Calculated properties

1. reaction H2O2* → 2 OH* on Mo(110) precovered with 1.1 PhMe per nm², slab area 1.75 × 10⁻¹⁴ cm² per cell: RPBE//rev-vdW-DF2 (remark: a lower path, on which other bonds change too, may exist; no saddle, as the path falls straight to the products; a reactant or product has no intact minimum) peak energy of the proposed pathway relative to the adsorbed products at infinite separation 4.72 eV, energy of the highest point on the proposed path relative to the gas-phase reactant -0.41 eV
2. O3* → O2* + O* on Ru(10-15) at a TMM precoverage of 2.2 nm⁻², 1.35 nm² cell, tmm: trimethylenemethane: r2SCAN+rVV10//rev-vdW-DF2 (remark: the same calculation in rev-vdW-DF2 missed its lab check on clean surfaces' barriers; the layer rearranges into a lower form than its reference; an adsorbed state may be short-lived; it may split as it lands; the layer has a lower arrangement that the search missed; the layer rearranges into a higher form than its reference, and a lower one may exist; the search may have missed a lower arrangement of the layer; the barrier may be far too high, as the top wasn't joined to the reactant; no saddle, as the path falls straight to the products; further bonds break past the saddle) peak energy of the proposed pathway relative to the adsorbed products at infinite separation 4.14 eV
3. the reaction SiH2I2* → SiH2I* + I* on Si-terminated CoSi2(111) precovered with 6.3 CH2CHCH2 per nm², 1.12 nm² cell: rev-vdW-DF2 (remark: this method missed its lab check on clean surfaces' barriers; the surface itself rearranges; the layer rearranges into a higher form than its reference, and a lower one may exist; the search may have missed a lower arrangement of the layer; a lower path may have been missed; no saddle, and the path may rise further) peak energy of the proposed pathway relative to the adsorbed products at infinite separation 0.69 eV